At the optB88-vdW level, HfTiCr2N4 (space group P2/m) (on the lattice of HfTiV2N4) shows a calculated band gap of 0.0 eV.
According to PBE+D2, Mn₄O₃S₃ (space group R32) has a magnetic moment of 0.0 μB/atom.
At the PBE level, rock salt MgS (applied [001]–[110] shear of +1.8%) shows a mean electronic relative permittivity of 5.416 and a long-wavelength refractive index (mean over directions) of 2.327. Measurements on unstrained MgS (Fm-3m) find a refractive index of 2.271 (at 589 nm, 298 K). Measurements on unstrained MgS (rock-salt, Fm-3m) find an electronic permittivity of 5.11.
According to r2SCAN, ScAl3O6 (space group Cm) (+2.4% biaxial strain in the (100) plane) has a longest distance from Al to its first shell of neighbours of 2.096 Å and a strain normal to the (100) plane of -2.470 %.
According to HSEsol, BaBiFeO₆Pb (space group F4̄3m) (ferromagnetic configuration) has a calculated band gap of 0.0 eV.
According to PBE, VCo3N (space group Pm-3m) (+1% biaxial strain in the (001) plane) has a volume of 11 Å³/atom.
According to PET-MAD-S 1.6 (machine-learned potential), the Au-Cu-Sn compound Au₂CuSn₃ (space group P6₃/mcm) (remark: without LO-TO splitting) has a highest zone-center phonon of 192 cm-1.
At the optB88-vdW level, orthorhombic AgF₂ (biaxial ε∥ = +2%, (001) plane) shows a density of states within about 0.4 eV of the Fermi level of 0.551 states/eV per atom, an energy relative to the unstrained cell of 1.506 meV/atom and a mean in-plane stress, positive in tension of 1.967 GPa.